Computed values

Calculations on ZnPb2O2Cl2 (No. 12) (+3% biaxial strain in the (001) plane, other dimensions held) with r2SCAN+rVV10 yield a calculated bandgap energy of 2.83 eV.

With optPBE-vdW, we obtain for YAlCo (No. 62) a calculated bandgap energy of 0.00 eV.

With MN12-SX, we obtain for Z-phase CrNbN (+1.6% biaxial strain in the (100) plane) a calculated bandgap energy of 0.00 eV.

With LDA, we obtain for Ta3W2Nb3 (Imm2) (at 12 GPa) a calculated bandgap energy of 0.00 eV.

With rVV10, we obtain for C4H4GaI3N2 (P-1) a calculated bandgap energy of 2.07 eV.

With r2SCAN+D3(BJ), we obtain for InGa2As3 (No. 36) a calculated bandgap energy of 0.51 eV.

With HSE06, we obtain for NiCoRu6Mo4 (No. 8) (-0.75% uniaxial strain along [001]) a calculated bandgap energy of 0.00 eV.

Calculations on Cu3CaO4 (No. 65) (-0.5% uniaxial strain along [010]) with HSE06 (remark: doubtful) yield a calculated bandgap energy of 2.61 eV.

With r2SCAN+SOC, we obtain for PtCr3N (No. 115) a calculated bandgap energy of 0.00 eV.

Calculations on Nb2TiMo (P4/mmm) (-0.5% uniaxial strain along [001]) with r2SCAN yield a calculated bandgap energy of 0.00 eV.

With N12, we obtain for HfCrF6 (No. 139) a calculated bandgap energy of 0.43 eV.

With PBEsol, we obtain for KCdCrBr6 (P312) (+1% biaxial strain in the (0001) plane, other dimensions held) a calculated bandgap energy of 1.60 eV.